{"compound": "orthorhombic disilicon dinitride oxide (Si2N2O)", "space_group": "Cmc21", "system": "P_{Si}-H_{i} complex, lowest formation energy configuration for each q", "method": "DFT-r2SCAN", "remark": "not checked against measurements", "P_min (q = 0), lowest principal value of the elastic dipole tensor P_ij (P > 0 for expansion) [eV]": -5.5, "intermediate eigenvalue of the elastic dipole tensor in charge state 0 (positive for lattice expansion) [eV]": -2.0, "highest principal component of the elastic dipole tensor, P_max (charge state 0, positive for expansion of the host) [eV]": 3.5}
{"compound": "wurtzite GaN", "space_group": "P63mc", "system": "Cd on Ga's site next to Cd on Ga's site, net spin 2 μB at charge 0 and 1 μB at charge -1", "method": "HISS", "remark": "such values missed their lab check", "E_rel (q = 0, from the q = -1 geometry) [eV]": 0.45, "mean number of phonons emitted (Huang–Rhys factor) on relaxing in charge state 0 from the charge -1 geometry": 12, "effective phonon energy ħΩ in charge state 0, along the 0/-1 configuration coordinate [meV]": 29, "E_rel (q = -1, from the q = 0 geometry) [eV]": 0.64, "mean number of phonons emitted (Huang–Rhys factor) on relaxing in charge state -1 from the charge 0 geometry": 15, "effective phonon energy ħΩ in charge state -1, along the 0/-1 configuration coordinate [meV]": 36}
{"compound": "baddeleyite (zirconia)", "system": "Cl_{O}-Ta_{Zr} complex, charge -1, spin 1/2, on the O site with 3 Zr at a mean 2.09 Å, about C1 symmetry, nucleus: O with 3 Zr at 2.12 to 2.18 Å and 1 Ta at 2.19 Å, 2.19 Å from the atom with the most spin", "method": "DFT-HSE06", "remark": "this charge is never the stable one", "¹⁷O A_iso [MHz]": -2.05, "¹⁷O dipolar hyperfine coupling T (A∥ = a_iso + 2T) [MHz]": -5.66, "eQV_zz/h at the ¹⁷O nucleus [MHz]": -0.74, "EFG asymmetry parameter η": 0.54, "integrated spin magnetization in the atom's Voronoi volume [electrons]": 0.054, "p-projected spin magnetization within the atom's PAW sphere [electrons]": 0.017}
{"compound": "otherwise clean 2×2-reconstructed GaAs(111)A", "system": "reaction H2(g) + CH3* → H* + CH4(g) (exchange with a surface group; the molecule's H atom bonds to the surface group's C atom, and the rest of the molecule stays on the surface) at a surface Ga atom, neighbouring As atom carrying H, lateral cell area 1.66 nm²", "method": "transition-state theory on RPBE//r2SCAN+rVV10", "remark": "not checked against measurements", "log10 of the gas-surface reaction rate in s⁻¹ per free site at a reactant gas pressure of 1 Torr and 400 °C": -8.9, "log10 of the gas-surface reaction rate in s⁻¹ per free site at a reactant gas pressure of 1 Torr and 550 °C": -6.7, "log10 of the gas-surface reaction rate in s⁻¹ per free site at a reactant gas pressure of 1 Torr and 700 °C": -5.1}
{"compound": "cubic rhodium aluminide (RhAl)", "space_group": "Pm-3m", "system": "vacancy-assisted calcium migration, Rh-site substitutional–vacancy pair, vacancy also on the Rh site", "method": "DFT-r2SCAN", "remark": "this method missed its lab check; may not be converged with the cell's size; an upper bound", "Q at fixed vacancy concentration [eV]": 3.37}
{"compound": "InGaZnO4 (amorphous)", "system": "Ga atom (bonded to 5 O; to 4 O without the defect; 2.59 Å from the defect) at interstitial H (charge +1; as a hydroxyl; nearest metals Zn at 2.6 Å, In at 2.6 Å, Ga at 2.6 Å, In at 2.7 Å and Zn at 2.8 Å)", "method": "DFT-r2SCAN", "remark": "not checked against measurements; a learned potential made the glass; includes a lasting rearrangement of the glass; without the cell's charged background, about 0.2 eV higher per unit of positive charge; with the core hole its sign may differ", "initial-state Ga 1s core-level shift (CLS) from the mean Ga binding energy in the defect-free film [eV]": 0.02, "Ga 1s binding energy shift in the initial-state approximation, relative to the same atom without the defect [eV]": 0.38}
{"compound": "monoclinic (P21/c) HfO2 with Gd on 12.5% of the cation sites and F on 6.25% of the anion sites", "system": "stress-free, one quasi-random Hf28Gd4O60F4 cell", "method": "r2SCAN+rVV10", "remark": "not checked against measurements", "one third of the trace of the optical dielectric tensor": 4.40}
{"compound": "Ge(100)-(2×1)-H with singly H-terminated dimer atoms", "system": "reaction Ge-H* + GaMe3 → Ge-GaMe2* + CH4 (ligand exchange on a hydrogen-ended surface), in-plane supercell area 1.28 nm²", "method": "transition-state theory on HSE06-D3(BJ)//r2SCAN+rVV10", "remark": "not checked against measurements", "log10 of the rate constant in s⁻¹ from the adsorbed state at 300 °C": 4.5, "log10 of the rate constant in s⁻¹ from the adsorbed state at 400 °C": 5.7}
{"compound": "ferroelectric lithium niobate", "space_group": "R3c", "system": "Ag_{Nb} defect", "method": "DFT-HSE06", "remark": "less sure for a partly filled d or f shell; a charge may not be stable; the host's gap is unsure", "acceptor ionization energy (0/1-) [eV]": 1.58, "E_CBM - E(0/1-) [eV]": 3.55, "E(1-/2-) - E_VBM [eV]": 1.76, "E_CBM - E(1-/2-) [eV]": 3.37}
{"compound": "reaction Al(CH3CH(CH2)CH3)2(dmap)* → Al(CH3CH(CH2)CH3)(dmap)* + CH3CH(CH2)CH3* on Al/Cu-terminated η2-CuAl(001) (axes b < c < a)", "system": "dmap: 1-dimethylamino-2-propoxide", "method": "RPBE//rev-vdW-DF2", "E_TS − E_IS, with the adsorbed reactant as initial state [eV]": 0.20, "energy of the activated complex relative to the reactant in the gas phase [eV]": 0.09}
{"compound": "α-In2Se3-type monolayer of Al2S2Se (S-Al-S-Al-Se from the bottom)", "system": "ref. polar phase with the 4-coordinated metal on the bottom, reversed-polarization state, fully relaxed lattice", "method": "DFT-PBEsol", "remark": "not checked against measurements", "energy difference ΔE with respect to the polar phase [meV per 5-atom cell]": 56.87}
{"compound": "R3m InGaZnO4 with 11.1% of the In atoms replaced by Re (1.4×10²¹ cm⁻³)", "system": "non-SOC calculation, crystal with distinct Ga and Zn layers, ordered array of charge-neutral dopants, undoped lattice constants from r2SCAN", "method": "LAK on r2SCAN geometries", "remark": "the same calculation in HSE06 missed its lab check", "Burstein–Moss shift ΔE_BM (undoped host, rigid bands, same electron concentration) [eV]": 1.323, "m*_opt (undoped host, rigid bands, same electron concentration) [mₑ]": 0.466, "unscreened plasma energy of the undoped host in the rigid-band approximation at the same electron concentration [eV]": 2.01}
{"compound": "clean (110) surface of InP", "system": "etch step PF3(g) → F (on 1 In) + PF2 (on 1 P) (PF3 breaking its P-F bond), 1.47 nm² slab cell", "method": "rev-vdW-DF2//r2SCAN+rVV10", "remark": "not checked against measurements", "adsorption energy before reaction (negative if bound) [eV]": -0.31, "reaction energy from the separated reactants to the product [eV]": -0.16}
{"compound": "single hydrogen atom adsorbed on a suspended TiS3 monolayer", "method": "r2SCAN+rVV10", "favoured charge state q for E_F in the middle of the gap [e]": 1}
{"compound": "cubic InAl3P4", "space_group": "P-43m", "system": "W_{Al} defect, ordered alloy, under the most favorable growth conditions for the defect, Δμ_W = -0.43 eV and Δμ_Al = -1.08 eV relative to the elemental phases", "method": "r2SCAN with HSE06 band edges", "remark": "not checked against measurements", "formation energy E_f of the defect with charge +3 for a Fermi level at the top of the valence band [eV]": 1.52, "formation energy E_f of the defect with charge +2 for a Fermi level at the top of the valence band [eV]": 1.22, "formation energy E_f of the defect with charge +1 for a Fermi level at the top of the valence band [eV]": 1.54, "formation energy E_f of the defect with charge 0 for a Fermi level at the top of the valence band [eV]": 3.12, "formation energy E_f of the defect with charge -1 for a Fermi level at the top of the valence band [eV]": 5.25, "formation energy E_f of the defect with charge -2 for a Fermi level at the top of the valence band [eV]": 8.12}
{"compound": "a-GaZnO (Ga:Zn = 5:1)", "system": "O atom (bonded to 3 Ga at 1.87 to 2.11 Å), quenched, defect-free, sample ID 5", "method": "LAK on r2SCAN geometries", "remark": "such values missed their lab check; a learned potential made the glass", "electric quadrupole coupling constant C_Q of the O-17 nucleus [MHz]": 3.14}